First-principles data

4H-SiC, Au atom occupying a Si lattice site (AuSi), 4H polytype, charge +1, spin 1, on the hexagonal site of Si, about Cs symmetry, nucleus: C with 3 Si at 1.87 to 1.90 Å and 1 Au at 2.09 Å, 3.45 Å from the atom with the most spin, mean of 2 alike by PBEsol on HSE06 geometries (remark: the ground state is unsure) => A_iso(¹³C) 3.80 MHz, b(¹³C) (where A∥ = a + 2b) 5.46 MHz, Voronoi spin population of the atom 0.146 electrons
C (#227), Be–Mg defect pair (BeC–MgC), charge 0, spin 1, about C3v symmetry, nucleus: C with 3 C at 1.49 to 1.51 Å and 1 Mg at 2.00 Å, with the most spin, mean of 3 alike by r²SCAN on HSE06 geometries (remark: in a test radical the isotropic part was over 25% off the all-electron value) => A_iso(¹³C) 62.1 MHz, b(¹³C) (where A∥ = a + 2b) 25.3 MHz